Simulation summary

HSE06 hybrid DFT predicts that CdHg2STe2 (space group P3m1) (on the lattice of MgHg2STe2) has a calculated smallest direct gap of 0.193 eV.